## PdCo2Ti2 (100) surface (P4/mbm, no. 127), t_film = 13.5 Å
r2SCAN+rVV10 results
density of states within about 0.2 eV of the Fermi energy: 0.919 states/eV per atom

## In2AgCa3 (110) surface (P4/mmm, no. 123), t_film = 5.2 Å
PET-OMAD-S (machine-learned potential) results
surface energy γ: 0.53 J m⁻²